Task: estimate the PBEsol result for a (11-20)-oriented surface of SnSi2Ge3 [P3m1] (H-terminated 8.1 Å slab).
Answer: EA 3.4 eV

Task: estimate the PBEsol result for nitrogen substituting for oxygen (N_O) (site 2 of 2) in HfZrGe2O8 [I-4] (sublattice concentration 1/16).
Answer: net spin magnetization integrated over the cell 1 μ_B and largest single-site spin moment (m_max) 0.520 μ_B